Calculated properties

[GGA-PBEsol] TaSi2 (P6_222), random substitution of tantalum by silicon, concentration 17% on the tantalum sublattice, 5.8 per 100 sites overall (remark: many defects may have changed form on relaxing): typical distance from Ta to the nearest Ta = 3.20 Å, typical distance from Ta to the nearest Si = 2.59 Å, typical distance from Si to the nearest Si = 2.53 Å
[GGA-PBEsol] non-crystalline Al3Ta, quenched from the melt (remark: a learned potential made the glass): typical distance from Ta to the nearest Ta = 2.84 Å, typical distance from Ta to the nearest Al = 2.69 Å, typical distance from Al to the nearest Al = 2.63 Å